## monoclinic LaAgP4O12 in P2_1/c, monoclinic
DFT-HSE06 results
high-frequency dielectric constant: 2.67
index of refraction: 1.63
birefringence magnitude: 0.018
below-bandgap Fresnel reflectance: 0.058
clamped-ion polarisability: 20.8 Å³ per formula unit

## LaZn3P3 in P63/m
DFT-r2SCAN results
remark: has imaginary modes
high-frequency dielectric constant: 10.6
ε$_{ion}$: 9.70
index of refraction: 3.26
birefringence magnitude: 0.195
below-bandgap Fresnel reflectance: 0.282
clamped-ion polarisability: 28.7 Å³ per formula unit

## Cr$_{3}$FeMn$_{2}$O$_{8}$ in R$\bar{3}$m, No. 166
r2SCAN+U and HSE06 results
high-frequency dielectric constant: 4.66
ε$_{ion}$: 6.18
index of refraction: 2.16
birefringence magnitude: 0.022
below-bandgap Fresnel reflectance: 0.135
clamped-ion polarisability: 19.9 Å³ per formula unit

## HfPN$_{3}$ in C2/c, No. 15
DFT-HSE06 results
high-frequency dielectric constant: 5.84
index of refraction: 2.42
birefringence magnitude: 0.135
below-bandgap Fresnel reflectance: 0.172
clamped-ion polarisability: 7.97 Å³ per formula unit